{"formula": "tetragonal In2ZrHf", "sg": "P4/mmm", "xc": "r2SCAN", "nearest-neighbour bond length d(Hf–In) [Å]": 3.12, "shortest Zr–Zr distance [Å]": 3.12}
{"formula": "trigonal VSnSrF6", "sg": "P-31c", "xc": "r2SCAN+U", "nearest-neighbour bond length d(V–F) [Å]": 2.09, "nearest-neighbour bond length d(Sn–F) [Å]": 2.41, "nearest-neighbour bond length d(Sr–F) [Å]": 2.43}
{"formula": "orthorhombic CrMoW6", "sg": "Cmmm", "xc": "r2SCAN", "shortest W–W distance [Å]": 2.69, "nearest-neighbour bond length d(W–Cr) [Å]": 2.70, "nearest-neighbour bond length d(W–Mo) [Å]": 2.72}
{"formula": "triclinic V2CaF12", "sg": "P-1", "xc": "r2SCAN+rVV10", "nearest-neighbour bond length d(V–F) [Å]": 1.71, "nearest-neighbour bond length d(Ca–F) [Å]": 2.25}
{"formula": "monoclinic PtIrGe2", "sg": "P2_1/m", "xc": "r2SCAN", "nearest-neighbour bond length d(Ir–Ge) [Å]": 2.44, "nearest-neighbour bond length d(Pt–Ge) [Å]": 2.51}
{"formula": "cubic Cu2Nb3N", "sg": "P4_132", "xc": "r2SCAN", "nearest-neighbour bond length d(Nb–N) [Å]": 2.15, "shortest Cu–Cu distance [Å]": 2.54}
{"formula": "cubic Pd3Ca", "sg": "Pm-3m", "xc": "r2SCAN", "nearest-neighbour bond length d(Ca–Pd) [Å]": 2.89}
{"formula": "orthorhombic PtNi4Co", "sg": "Imma", "xc": "r2SCAN", "shortest Ni–Ni distance [Å]": 2.36, "nearest-neighbour bond length d(Co–Ni) [Å]": 2.43, "nearest-neighbour bond length d(Ni–Pt) [Å]": 2.48}
{"formula": "orthorhombic HgPrCsSe3", "sg": "Cmcm", "xc": "r2SCAN+rVV10", "nearest-neighbour bond length d(Hg–Se) [Å]": 2.61, "nearest-neighbour bond length d(Pr–Se) [Å]": 3.00, "nearest-neighbour bond length d(Cs–Se) [Å]": 3.59}
{"formula": "orthorhombic RbScAsO4F", "sg": "Pna2_1", "xc": "r2SCAN", "nearest-neighbour bond length d(As–O) [Å]": 1.68, "nearest-neighbour bond length d(Sc–O) [Å]": 2.02, "nearest-neighbour bond length d(Sc–F) [Å]": 2.05, "nearest-neighbour bond length d(Rb–O) [Å]": 2.86}
{"formula": "MnNp2I8", "sg": "C2/m", "xc": "r2SCAN+U+rVV10", "nearest-neighbour bond length d(Mn–I) [Å]": 2.90, "nearest-neighbour bond length d(Np–I) [Å]": 3.11}
{"formula": "triclinic C14H16CdN10O8", "sg": "P-1", "xc": "r2SCAN+rVV10", "nearest-neighbour bond length d(Cd–O) [Å]": 2.30}
{"formula": "orthorhombic NiNb6C4", "sg": "Cmcm", "xc": "r2SCAN", "nearest-neighbour bond length d(Nb–C) [Å]": 2.13, "nearest-neighbour bond length d(Nb–Ni) [Å]": 2.47}
{"formula": "cubic IrRuTaSc", "sg": "F-43m", "xc": "r2SCAN", "nearest-neighbour bond length d(Sc–Ir) [Å]": 2.76, "nearest-neighbour bond length d(Sc–Ru) [Å]": 2.76, "nearest-neighbour bond length d(Ta–Ru) [Å]": 2.76}
{"formula": "rhombohedral Sn3InTl3S8", "sg": "R-3m", "xc": "r2SCAN+rVV10", "nearest-neighbour bond length d(In–S) [Å]": 2.64, "nearest-neighbour bond length d(Sn–S) [Å]": 2.65, "nearest-neighbour bond length d(Tl–S) [Å]": 3.14}
{"formula": "orthorhombic Mn2SrS4", "sg": "Fdd2", "xc": "r2SCAN", "nearest-neighbour bond length d(Mn–S) [Å]": 2.31, "nearest-neighbour bond length d(Sr–S) [Å]": 2.87}
{"formula": "RaCoO3", "sg": "P63/mmc", "xc": "r2SCAN+U", "nearest-neighbour bond length d(Co–O) [Å]": 1.88, "nearest-neighbour bond length d(Ra–O) [Å]": 2.92}
{"formula": "monoclinic MgCe2N2Se2", "sg": "C2/m", "xc": "r2SCAN", "nearest-neighbour bond length d(Mg–N) [Å]": 2.08, "nearest-neighbour bond length d(Ce–N) [Å]": 2.23, "nearest-neighbour bond length d(Mg–Se) [Å]": 2.79}
{"formula": "tetragonal Al5CoFe4", "sg": "P4/mmm", "xc": "r2SCAN", "nearest-neighbour bond length d(Co–Al) [Å]": 2.44, "nearest-neighbour bond length d(Fe–Al) [Å]": 2.56}
{"formula": "tetragonal Ir3NiMg2Ge4", "sg": "P-4m2", "xc": "r2SCAN", "nearest-neighbour bond length d(Ir–Ge) [Å]": 2.42, "nearest-neighbour bond length d(Ni–Ge) [Å]": 2.42, "nearest-neighbour bond length d(Mg–Ge) [Å]": 3.00}
{"formula": "monoclinic Zr4C2O", "sg": "C2/m", "xc": "r2SCAN", "nearest-neighbour bond length d(Zr–C) [Å]": 2.27, "nearest-neighbour bond length d(Zr–O) [Å]": 2.33}
{"formula": "tetragonal BiMgSrF", "sg": "P4/nmm", "xc": "r2SCAN+rVV10", "nearest-neighbour bond length d(Sr–F) [Å]": 2.54, "nearest-neighbour bond length d(Mg–Bi) [Å]": 2.92}
{"formula": "CsLiLa2Se4", "sg": "Cmcm", "xc": "r2SCAN+rVV10", "nearest-neighbour bond length d(Li–Se) [Å]": 2.53, "nearest-neighbour bond length d(La–Se) [Å]": 2.97, "nearest-neighbour bond length d(Cs–Se) [Å]": 3.58}
{"formula": "Y2Pt9Al", "sg": "Cmmm", "xc": "r2SCAN", "nearest-neighbour bond length d(Pt–Al) [Å]": 2.61, "shortest Pt–Pt distance [Å]": 2.61, "nearest-neighbour bond length d(Y–Pt) [Å]": 3.02}